Simulation summary

Task: estimate the HSE06 result for brannerite-type MgV2O6 in C2/m.
Answer: computed band gap 4.2 eV

Q: What does HSE06 give for Na₂AuSb in Cmcm?
A: The computed band gap is 0.7 eV.

Task: estimate the HSE06 result for Ca5(AsO4)3F in P-1.
Answer: computed least direct gap 6.26 eV

Q: What does vdW-DF-cx give for BiClF₂ in Cm?
A: The formation energy is -1.9 eV per atom.

Q: What does r2SCAN give for Li4ZnO3 in C2?
A: The density is 3.22 g/cm³, the energy above competing phases is 23 meV/atom and the cohesive energy is 3.93 eV/atom.

Q: What does r²SCAN with spin-orbit coupling give for Sb2SeI in P-3m1?
A: The inversion energy by r2SCAN (negative if inverted) is -0.28 eV.

Task: estimate the HSE06 result for LiZnGaO₃ in Cmc2₁.
Answer: magnetic moment 0.0 μB per atom

Task: estimate the derived from perturbation theory for the dielectric response (r²SCAN) result for NbICl₄ in C2/c.
Answer: largest principal refractive index 2.52 and largest principal Born charge of Nb 8.07 e